Calculated properties

Calculations on K4ZrSe4 (space group P-43m) with r2SCAN meta-GGA yield a magnetic moment of 0.00 μB per atom. With r2SCAN meta-GGA, we obtain for UHfC2 (space group P4/mmm) a magnetic moment of 0.00 μB per atom. Calculations on LaCuP₂ (space group I4/mmm, tetragonal) with r2SCAN+rVV10 yield a magnetic moment of 0.00 μB per atom. Calculations on γ-GaSe (space group R3m, rhombohedral) with r2SCAN+rVV10 yield a magnetic moment of 0.00 μB per atom. Calculations on YRh₂Zn₃ (space group Pma2, orthorhombic) with r2SCAN meta-GGA yield a magnetic moment of 0.00 μB per atom. With r2SCAN meta-GGA, we obtain for tungsten bronze K₂LaNb₅O₁₅ a magnetic moment of 0.00 μB per atom. With r2SCAN+rVV10, we obtain for AsF₃ (space group P2₁2₁2₁, orthorhombic) a magnetic moment of 0.00 μB per atom. Calculations on LuGaSeS (space group R3m, rhombohedral) with r2SCAN meta-GGA yield a magnetic moment of 0.00 μB per atom.